crystal & space group & case & theory & remark & result \\
\hline
ZnS (zinc sulfide) & P3m1 & point defect Ge$_{\mathrm{Zn}}$ (site 2 of 8), 12.5% Ge & HSE & doubtful: the cells may differ in a second way, such as a distortion that only some of them made, so their differences needn't come from the stated change & average nearest-neighbor distance at the 4-coordinate dopant site 2.690 Å; change in average atomic volume 1.383 % \\
Ca$_{4}$GeS$_{5}$(100) surface & I4 & 13.3 Å film & GGA-PBEsol & - & conduction band minimum below the vacuum level 2.40 eV \\
FeAsSe & P21/c & (010) surface, 14.5 Å film & r²SCAN & - & specific surface energy 1.14 J/m² \\
MnTiVS$_{4}$(010) surface & Cm & 8.1 Å film & r²SCAN & - & total magnetic moment per atom 0.98 μB/atom \\
Sr$_{2}$TaNbO$_{7}$ & Amm2 & - & GGA-PBEsol & doubtful: the cell and its end members may not have kept one structure & alloy formation enthalpy from the Cmcm parent compounds Sr$_{2}$Ta$_{2}$O$_{7}$ and Sr$_{2}$Nb$_{2}$O$_{7}$ 0.176 meV atom⁻¹ \\
Ca6SnSiO2 & Fm-3m & - & GGA-PBEsol & - & volume per atom 21.1 A^3/atom \\
Hf$_{8}$Ti$_{4}$Os$_{3}$Ru & I4/mmm & - & GGA-PBEsol & doubtful: the cell and its end members may not have kept one structure & alloy formation enthalpy from the P4/mmm parent compounds Hf$_{2}$TiRu and Hf$_{2}$TiOs -0.697 meV atom⁻¹ \\
Cd2HgSe3 & R3 & neutral Cd-on-Hg antisite (site 2 of 2), 24-atom cell, from the pure elements & GGA-PBEsol & - & ΔE$_{f}$ -0.74 eV \\